α-cristobalite SiO$_{2}$(101) with single silanols (one OH per surface Si) at 4.9 per nm², reaction O-Ru(C5H5)* + O3 → O-Ru(C5H5O3)* (oxidant's insertion; following O-H* + RuCp2 → O-Ru(C5H5)* + CpH; the grafted Ru is bonded to one O and one OH of the surface), 1.63 nm² slab cell by transition-state theory on RPBE//r²SCAN+rVV10 (remark: not checked against measurements; a barrierless path may exist; a spin crossing wasn't calculated; its electronic state is in doubt; one determinant describes ozone poorly) → log10 of the rate in s⁻¹ per unoccupied site for gas-phase reactant at 1 Torr crossing the barrier at 200 °C -3.2, log10 of the rate in s⁻¹ per unoccupied site for gas-phase reactant at 1 Torr crossing the barrier at 300 °C -2.2, log10 of the rate in s⁻¹ per unoccupied site for gas-phase reactant at 1 Torr crossing the barrier at 400 °C -1.6